With Boltzmann equation in r2SCAN, we obtain for B1 MgO (temperature: 300) an average κ_L at room temperature (BTE, r2SCAN) of 58.16 W/(m K), a smallest principal value of the lattice thermal conductivity tensor at room temperature calculated with the r²SCAN functional of 58.2 W/(m K), a κ_ph anisotropy ratio (max/min, 300 K, r2SCAN-BTE) of 1.00, a r2SCAN BTE mode-averaged phonon linewidth normalized by frequency at room temperature of 0.72 % and a coherence fraction κ_C/(κ_P + κ_C) at room temperature from r2SCAN BTE calculations of 0.40 %. In experiments on it, the thermal conductivity is 37.7 W/(m K) (cubic, 311 K).
With Boltzmann equation in r2SCAN, we obtain for BeTa2SiO8 (I-4m2) (temperature: 300) an average κ_L at room temperature (BTE, r2SCAN) of 14.18 W/(m K), a lattice thermal conductivity along the least conductive direction at room temperature (BTE, r2SCAN) of 12.47 W/(m K), a κ_ph anisotropy ratio (max/min, 300 K, r2SCAN-BTE) of 1.21, a r2SCAN BTE mode-averaged phonon linewidth normalized by frequency at room temperature of 1.40 % and a coherence fraction κ_C/(κ_P + κ_C) at room temperature from r2SCAN BTE calculations of 3.00 %.
Calculations on LiCaAlSb2 (P3m1, No. 156) (temperature: 300, grain: 50) with Boltzmann equation in r2SCAN yield an average κ_L at room temperature (BTE, r2SCAN) of 5.45 W/(m K), a lattice thermal conductivity along the least conductive direction at room temperature (BTE, r2SCAN) of 4.10 W/(m K), a κ_ph anisotropy ratio (max/min, 300 K, r2SCAN-BTE) of 1.49, a r2SCAN BTE mode-averaged phonon linewidth normalized by frequency at room temperature of 1.32 %, a coherence fraction κ_C/(κ_P + κ_C) at room temperature from r2SCAN BTE calculations of 0.91 % and a mean phonon thermal conductivity κ_ph at room temperature and 50 nm grain size calculated with the r2SCAN functional of 2.8 W/(m K).
Calculations on CsMgH3 (R-3m) (temperature: 300) with Boltzmann equation in r2SCAN yield an average κ_L at room temperature (BTE, r2SCAN) of 4.64 W/(m K), a smallest principal value of the lattice thermal conductivity tensor at room temperature calculated with the r²SCAN functional of 4.58 W/(m K), a lattice thermal conductivity anisotropy κ_max/κ_min at room temperature (r2SCAN) of 1, a mean phonon Γ/ω (r2SCAN, 300 K) of 3.0 % and a coherence fraction κ_C/(κ_P + κ_C) at room temperature from r2SCAN BTE calculations of 4.00 %.
Calculations on Mg6Si4C4O7 (P-3m1) (temperature: 300, grain: 20) with Boltzmann equation in r2SCAN yield an average κ_L at room temperature (BTE, r2SCAN) of 30.13 W/(m K), a lattice thermal conductivity along the least conductive direction at room temperature (BTE, r2SCAN) of 18.23 W/(m K), a κ_ph anisotropy ratio (max/min, 300 K, r2SCAN-BTE) of 1.98, a r2SCAN BTE mode-averaged phonon linewidth normalized by frequency at room temperature of 0.70 %, a coherence fraction κ_C/(κ_P + κ_C) at room temperature from r2SCAN BTE calculations of 3.00 % and a mean phonon thermal conductivity κ_ph at room temperature and 20 nm grain size calculated with the r2SCAN functional of 13.3 W/(m K).
Calculations on orthorhombic ZnSnN2 (Pna21, No. 33) (temperature: 300, grain: 20) with Boltzmann equation in r2SCAN yield an average κ_L at room temperature (BTE, r2SCAN) of 45.62 W/(m K), a lattice thermal conductivity along the least conductive direction at room temperature (BTE, r2SCAN) of 44.58 W/(m K), a κ_ph anisotropy ratio (max/min, 300 K, r2SCAN-BTE) of 1.05, a r2SCAN BTE mode-averaged phonon linewidth normalized by frequency at room temperature of 0.40 %, a coherence fraction κ_C/(κ_P + κ_C) at room temperature from r2SCAN BTE calculations of 0.00 % and a mean phonon thermal conductivity κ_ph at room temperature and 20 nm grain size calculated with the r2SCAN functional of 7.3 W/(m K).
With Boltzmann equation in r2SCAN, we obtain for CuAu2TaTe4 (P-42m, No. 111) (temperature: 300) an average κ_L at room temperature (BTE, r2SCAN) of 2.22 W/(m K), a lattice thermal conductivity along the least conductive direction at room temperature (BTE, r2SCAN) of 2.16 W/(m K), a κ_ph anisotropy ratio (max/min, 300 K, r2SCAN-BTE) of 1.08, a r2SCAN BTE mode-averaged phonon linewidth normalized by frequency at room temperature of 2.81 % and a coherence fraction κ_C/(κ_P + κ_C) at room temperature from r2SCAN BTE calculations of 1.60 %.
Calculations on B7O3N5 (R3m, No. 160) (temperature: 300, grain: 20) with Boltzmann equation in r2SCAN yield an average κ_L at room temperature (BTE, r2SCAN) of 135.44 W/(m K), a lattice thermal conductivity along the least conductive direction at room temperature (BTE, r2SCAN) of 120.61 W/(m K), a κ_ph anisotropy ratio (max/min, 300 K, r2SCAN-BTE) of 1.18, a r2SCAN BTE mode-averaged phonon linewidth normalized by frequency at room temperature of 0.22 %, a coherence fraction κ_C/(κ_P + κ_C) at room temperature from r2SCAN BTE calculations of 0.52 % and a mean phonon thermal conductivity κ_ph at room temperature and 20 nm grain size calculated with the r2SCAN functional of 21.1 W/(m K).
Calculations on AlAsO4 (Cmmm, No. 65) (temperature: 300) with Boltzmann equation in r2SCAN yield an average κ_L at room temperature (BTE, r2SCAN) of 48.94 W/(m K), a smallest principal value of the lattice thermal conductivity tensor at room temperature calculated with the r²SCAN functional of 25.7 W/(m K), a κ_ph anisotropy ratio (max/min, 300 K, r2SCAN-BTE) of 2.68, a r2SCAN BTE mode-averaged phonon linewidth normalized by frequency at room temperature of 0.78 % and a coherence fraction κ_C/(κ_P + κ_C) at room temperature from r2SCAN BTE calculations of 0.70 %.
With Boltzmann equation in r2SCAN, we obtain for ZnAl3SiN5 (P1) (temperature: 300, grain: 20) an average κ_L at room temperature (BTE, r2SCAN) of 63.77 W/(m K), a lattice thermal conductivity along the least conductive direction at room temperature (BTE, r2SCAN) of 61.28 W/(m K), a κ_ph anisotropy ratio (max/min, 300 K, r2SCAN-BTE) of 1.10, a r2SCAN BTE mode-averaged phonon linewidth normalized by frequency at room temperature of 0.36 %, a coherence fraction κ_C/(κ_P + κ_C) at room temperature from r2SCAN BTE calculations of 0.20 % and a mean phonon thermal conductivity κ_ph at room temperature and 20 nm grain size calculated with the r2SCAN functional of 9.6 W/(m K).
With Boltzmann equation in r2SCAN, we obtain for Cu4MgZnGe2O8 (P2/m, No. 10) (temperature: 300) an average κ_L at room temperature (BTE, r2SCAN) of 15.04 W/(m K), a lattice thermal conductivity along the least conductive direction at room temperature (BTE, r2SCAN) of 10.79 W/(m K), a κ_ph anisotropy ratio (max/min, 300 K, r2SCAN-BTE) of 2.13, a r2SCAN BTE mode-averaged phonon linewidth normalized by frequency at room temperature of 1.59 % and a coherence fraction κ_C/(κ_P + κ_C) at room temperature from r2SCAN BTE calculations of 2.77 %.
Calculations on Ca2Be3N3F (Cmce) (temperature: 300, grain: 20) with Boltzmann equation in r2SCAN yield an average κ_L at room temperature (BTE, r2SCAN) of 7.66 W/(m K), a lattice thermal conductivity along the least conductive direction at room temperature (BTE, r2SCAN) of 2.98 W/(m K), a κ_ph anisotropy ratio (max/min, 300 K, r2SCAN-BTE) of 3.41, a r2SCAN BTE mode-averaged phonon linewidth normalized by frequency at room temperature of 1.55 %, a coherence fraction κ_C/(κ_P + κ_C) at room temperature from r2SCAN BTE calculations of 11.88 % and a mean phonon thermal conductivity κ_ph at room temperature and 20 nm grain size calculated with the r2SCAN functional of 5.5 W/(m K).